Calculated properties

[r²SCAN] Cu2GaInO4 (space group P-6m2): enthalpy of formation = -1.4 eV atom⁻¹
[r²SCAN] In4Al2NP5 (space group Pm): enthalpy of formation = -0.4 eV atom⁻¹
[r²SCAN] Sr2AuAl (space group R3m): enthalpy of formation = -0.5 eV atom⁻¹
[GGA-PBEsol] La3Mg2Ga (space group P-3m1): enthalpy of formation = -0.2 eV atom⁻¹
[r²SCAN+rVV10] LaMgY (space group I4mm) (remark: doubtful: it includes the strain energy of another functional's geometry): enthalpy of formation = 0.0 eV atom⁻¹
[HSE] CuNiSi2Zr (space group I-4m2): enthalpy of formation = -0.7 eV atom⁻¹
[r²SCAN] Ba3Cl2IP3Sr3 (space group Cm): enthalpy of formation = -1.9 eV atom⁻¹
[RPA@r²SCAN] COSc2 (space group R-3m): enthalpy of formation = -2.0 eV atom⁻¹
[PET-MAD-S 1.6 (machine-learned potential)] InLa2Si2 (space group Immm): enthalpy of formation = -0.7 eV atom⁻¹
[r²SCAN] Ge2Pt2Si (space group Cm): enthalpy of formation = -0.3 eV atom⁻¹
[r²SCAN+rVV10] F6NiSn2 (space group P-3): enthalpy of formation = -2.3 eV atom⁻¹
[HSE] ZrV5C6 (space group P4/mmm) (remark: doubtful: it includes the strain energy of another functional's geometry): enthalpy of formation = -0.5 eV atom⁻¹
[r²SCAN+rVV10] Au2CrO2 (space group P-3m1): enthalpy of formation = -1.3 eV atom⁻¹
[r²SCAN+D3(BJ)] PtS4Se2Ti2 (space group P3m1): enthalpy of formation = -1.2 eV atom⁻¹
[r²SCAN-L] Ni3W (space group Pm-3n): enthalpy of formation = 0.0 eV atom⁻¹
[GGA-PBEsol] Cd2Se5Zn3 (space group I-4m2): enthalpy of formation = -0.6 eV atom⁻¹